Calculated properties

Q: What does rev-vdW-DF2 on r2SCAN+rVV10 geometries give for V single atom on freestanding 1H-MoS₂ (monolayer) with a 21.8° tilt grain boundary of 5-7 dislocation cores and S-S bonds (remark: not checked against measurements; leaving the opening costs more)?
A: The penetration barrier through the sheet from the most stable site is 2.26 eV.

Q: What does HSE06+rVV10 on r2SCAN+rVV10 geometries give for individual W atom on a free-standing 1H-MoS₂ membrane with a hole of one Mo atom and the six S atoms bonded to it (remark: not checked against measurements; the empty opening is metastable; assumes that the spin changes freely; leaving the opening costs more; a lower state that displaces an atom of the sheet isn't counted)?
A: The penetration barrier through the sheet from the most stable site is 0.77 eV.

Q: What does RPBE on r2SCAN+rVV10 geometries give for single Ir atom on suspended single-layer 1T-SnS₂ with one V_S in the top face (remark: not checked against measurements)?
A: The penetration barrier through the sheet from the most stable site is 2.66 eV.

Task: estimate the HSE06+rVV10 on r2SCAN+rVV10 geometries result for Sc single atom on pristine 1H-phase MoTe₂ monolayer, free-standing (remark: not checked against measurements; assumes that the spin changes freely).
Answer: penetration barrier through the sheet from the most stable site 2.82 eV